DFT results

* CrGeTe2 (10-10) surface [No. 164], 3.6 Å thin film: GGA-PBE nearest-neighbor distance averaged over all atoms 2.829 Å, distance between the top and bottom atomic planes of the slab 2.081 Å, min. internuclear distance 2.773 Å
* TiVSi2 (010) surface [No. 65], 6.3 Å thin film: GGA-PBEsol nearest-neighbor distance averaged over all atoms 2.511 Å, distance between the top and bottom atomic planes of the slab 4.256 Å, min. internuclear distance 2.486 Å
* Sn2CGe (100) surface [No. 31], 3.9 Å thin film: GGA-PBEsol nearest-neighbor distance averaged over all atoms 2.217 Å, distance between the top and bottom atomic planes of the slab 3.412 Å, min. internuclear distance 2.066 Å
* HfB2, (11-20) film, about 8 Å thick, with Sc for the outermost Hf: GGA-PBEsol nearest-neighbor distance averaged over all atoms 1.970 Å, vertical height h between the lowest and highest atoms 6.485 Å, d_NN between a substituted site and the rest of the film 2.547 Å
* Fe2CoPd (110) surface [No. 123], 7.8 Å thin film: GGA-PBE nearest-neighbor distance averaged over all atoms 2.469 Å, distance between the top and bottom atomic planes of the slab 5.909 Å, min. internuclear distance 2.390 Å
* NbSe2 [R-3m], sheet, 3 layers: PBE+D3(BJ) nearest-neighbor distance averaged over all atoms 2.595 Å, vertical height h between the lowest and highest atoms 16.06 Å, mean layer spacing 6.338 Å
* In2GaAl2P5 (010) surface [No. 8], 7.9 Å thin film: GGA-PBEsol nearest-neighbor distance averaged over all atoms 2.375 Å, distance between the top and bottom atomic planes of the slab 6.638 Å, min. internuclear distance 2.317 Å
* RbFe2As2 (101) surface [No. 139], 3.6 Å thin film: GGA-PBEsol nearest-neighbor distance averaged over all atoms 2.534 Å, distance between the top and bottom atomic planes of the slab 2.686 Å, min. internuclear distance 2.301 Å
* AuCuSn2 [P312], (11-20) surface, 3.7 Å film: r²SCAN nearest-neighbor distance averaged over all atoms 2.635 Å, distance between the top and bottom atomic planes of the slab 2.657 Å, min. internuclear distance 2.605 Å
* RuFe [Pm-3m], (110) surface, 8.4 Å film: GGA-PBE nearest-neighbor distance averaged over all atoms 2.532 Å, distance between the top and bottom atomic planes of the slab 6.572 Å, min. internuclear distance 2.487 Å
* InN, (110) film, about 11 Å thick, with B for the outermost In: GGA-PBEsol nearest-neighbor distance averaged over all atoms 1.849 Å, vertical height h between the lowest and highest atoms 7.625 Å, d_NN between a substituted site and the rest of the film 1.418 Å
* Hf4Al2CN (11-20) surface [No. 164], 6.4 Å thin film: GGA-PBEsol nearest-neighbor distance averaged over all atoms 2.269 Å, distance between the top and bottom atomic planes of the slab 4.774 Å, min. internuclear distance 2.064 Å